Calculated properties

Au on Ti's site in tetragonal SrTiO3 (I4/mcm) (charge -2, spin 1/2, about C1 symmetry) was studied in HSE06 (remark: this charge is never the stable one; some of the distortion may be the host's own), where its total gold spin population equals 0.56 electrons, its total oxygen spin population equals 0.35 electrons, its total strontium spin population equals -0.01 electrons and its total titanium spin population equals 0.10 electrons.